Simulation summary

Formula  Symmetry  System  Method  Remark  Result
HBr on GaAs(110) with OH on all top Ga sites and H on all top As sites, one per site  -  molecular adsorption, coverage 0.74 nm⁻²  r2SCAN+rVV10  the surface is metastable, as it has a lower form; at best metastable, as a reacted form is lower in r2SCAN+rVV10  sum of the net atomic Bader charges over the adsorbate 0.01 e; vacuum level shift ΔE_vac due to adsorption -0.15 eV
baddeleyite-type HfO2  -  complex of a Mg substitutional on Hf and the Cu interstitial, charge -3, atom: Cu with 4 O at 1.94 to 2.49 Å, 1 Mg at 2.53 Å and 3 Hf at 2.56 to 2.75 Å, part of the defect  DFT-r2SCAN  -  net Bader charge on Cu in the ground state -0.04 e
θ-Al2O3  No. 12  Mg substitutional on Al, Al site with 6 O ligands, mean bond length 1.93 Å, net spin moment 2 μB when the charge is +1 and 1 μB when it is 0  DD-r2SCAN  -  mass-weighted displacement ΔQ between charge states +1 and 0 1.73 amu^½ Å; largest atom displacement on changing charge state, +1/0 0.19 Å
dissociation of adsorbed Ti(CH3)Cl3 into adsorbed Ti(CH2)Cl3 and H on the Si-terminated (111) surface of C54-phase TiSi2 with 8.8 preadsorbed Si atoms per nm²  -  lateral cell area: 1.36 nm²  optB88-vdW//rev-vdW-DF2  the same calculation in rev-vdW-DF2 missed its lab check on clean surfaces' barriers; only an estimate, as no saddle converged  activation energy from the adsorbed reactant 0.94 eV; transition-state energy referenced to the vapor-phase reactant 0.33 eV
bare, unpassivated (110) RuAl  -  surface Ru atom (bonded to 6 Al and 4 Ru, and to 2 C of the adsorbate; 0.2 Å above the adsorbate-free surface's top heavy atom; one of 2 alike) beside intact adsorbed RuCp2, adsorption density 1.00 nm⁻²  r2SCAN ΔSCF on r2SCAN+rVV10 geometries  its lab check passed, but had no case like this; partly dissociated, with a bond stretched by over 18%; its calibration, in a metal, may not carry over; at best metastable, as a reacted form is lower  Ru 3d5/2 binding energy (referenced to the Fermi level, calibrated to one measured line) 278.97 eV
β-Ga2O3  C2/m  Hf on Ga's site next to a vacancy of Ga, on the Ga site with 4 O neighbours at a mean 1.84 Å and the Ga site with 4 O neighbours at a mean 1.84 Å, net spin 2 μB at charge 0 and 1 μB at charge -1  DFT-HSE06  it has rearranged away from the named sites; one charge is never the lowest (negative U); such energies were too low in their lab check  vertical PL energy, conduction band electron captured by the defect at q = 0 1.04 eV; vertical absorption energy for exciting an electron from the defect at charge -1 to the conduction band 3.58 eV
MgO  -  Sn substitutional on Mg, charge +1, spin 1/2, about Oh symmetry, nucleus: Mg with 6 O at 2.06 to 2.11 Å, 4.25 Å from the atom with the most spin, mean of 6 alike  DFT-HSE06  this charge is never the stable one; the isotropic part lacks core polarization  isotropic hyperfine constant a(²⁵Mg) -5.44 MHz; b(²⁵Mg) = (A∥ − a)/2 -0.35 MHz
monoclinic ZrO2  -  complex of an Al substitutional on Zr and a missing O atom, charge +2, spin 1/2, on the O site with 3 Zr at a mean 2.09 Å, about C1 symmetry, nucleus: Zr with 7 O at 2.04 to 2.28 Å, 4.73 Å from the atom with the most spin  PBEsol on HSE06 geometries  the isotropic part is numerically unsure by about 3 MHz; the isotropic part lacks core polarization  a_iso(⁹¹Zr) -3.68 MHz
clean GaN (10-10)  -  reaction GeH4(g) → GeH3* + H* (dissociative adsorption; GeH3 goes to the N atom and H to the Ga atom) at two top atoms that face each other across a trough (bare Ga and bare N), lateral cell area of 1.32 nm²  RPBE//r2SCAN+rVV10  r2SCAN+rVV10 missed its lab check on barriers  transition-state energy relative to the adsorbed state 0.40 eV; ΔE‡ measured from the infinitely separated reactants 0.43 eV; reverse reaction barrier 0.96 eV
bilayer of SnSSe (Se-Sn-S from the bottom) on SnSSe (S-Sn-Se from the bottom) sliding from AbC AcB to AbC BaC stacking  -  anion positions in capital letters, lowest atomic plane first  rev-vdW-DF2  not checked against measurements  unit-cell parameter frozen at the single-layer value 3.758 Å; electrostatic potential step change (top − bottom, in vacuum) -26.4 mV; switchable P_2D (half the absolute change in vertical dipole per area) 0.117 pC/m; C11 component of the monolayer's 2D stiffness tensor 66.6 N/m; C12 component of the monolayer's 2D stiffness tensor 16.1 N/m
hexagonal Ti2AlN  No. 194  vacancy-assisted Ag migration, occupying the Al lattice site, associated with a missing Al atom  RPBE on r2SCAN geometries  not checked against measurements; activation energies built on it missed their lab check  activation energy for migration within the (001) plane 0.71 eV; highest transition-state energy among the impurity hops, referenced to the ground-state impurity–vacancy complex 0.60 eV
interstitial H near the interface of SiO2 on relaxed Si0.25Ge0.75(001)  -  depth of 5.7 Å in amorphous SiO2 from interface 2, 1 O neighbor(s) in charge state +1, 1 Si neighbor(s) in charge state -1  DFT-HSE06  one site in one model; its depth differs with its charge; this method missed its lab check  thermodynamic charge transition level ε(+1/-1) referenced to the Si0.25Ge0.75 valence band maximum 0.18 eV; E_CBM(Si0.25Ge0.75) − ε(+1/-1) 0.65 eV; Fermi level above the amorphous SiO2 VBM at which charge states +1 and -1 have equal formation energy 4.57 eV; energy from the +1/-1 transition level up to the amorphous SiO2 CBM 2.91 eV
polar orthorhombic (Pca21) HfO2 with Si on 6.25% of the cation sites and Ti on 6.25% of the cation sites  -  stress-free, one quasi-random Hf28Si2Ti2O64 cell, uniform polarization reversal with the polar and spacer layers swapping roles  r2SCAN+rVV10  not checked against measurements; the polar phase is strongly distorted  polarisation switching barrier 23.2 meV per formula unit; total energy change on polarization reversal with the dopant configuration frozen 2.8 meV per formula unit; P_s along c (ΔP/2) 32.2 μC cm⁻²
low-cristobalite SiO2(101) (single-silanol coverage: 4.9 nm⁻²)  -  band of the O-H stretch of hydrogen-bonded OH bonded to Si (one mode per cell) at the reacting site before the step O-MoOCl3* + NH3 → O-MoOCl2(NH2)* + HCl (earlier: MoOCl4 binds at O-H and loses Cl as HCl), A_cell = 1.6 nm²  DFT-PBEsol  such values missed their lab check in r2SCAN+rVV10  harmonic frequency 3431 cm-1
overall reaction Mo(CO)6(g) + 2 SiH3N(CH3)2(g) = MoSi2(s) + 2 CH3NCH2(g) + 6 CO(g) + 4 H2(g)  -  -  r2SCAN+rVV10//rev-vdW-DF2  this method missed its lab check, putting depositions too far uphill  reaction energy (electronic) 6.69 eV; Gibbs free energy change at 200 °C for gaseous reactants and products each at 1 bar 0.25 eV; Gibbs free energy change at 300 °C for gaseous reactants and products each at 1 bar -0.93 eV; Gibbs free energy change at 400 °C for gaseous reactants and products each at 1 bar -2.10 eV
solid Y(C9H15O2)3(phen) (C9H15O2 has SMILES CC(C)C(=O)C=C([O-])C(C)C)  -  P21/c molecular solid, 4 f.u. in each primitive cell, hypothetical packing borrowed from the analogous dysprosium compound  r2SCAN-D4//rev-vdW-DF2  the same calculation in rev-vdW-DF2 missed its lab check on differences between like compounds  magnitude of the static lattice energy (vibrations neglected) 177.7 kJ/mol; subl. enthalpy (298 K, ΔE_static − 2RT approximation) 172.8 kJ/mol; D4 dispersion contribution to the static sublimation energy 129.4 kJ/mol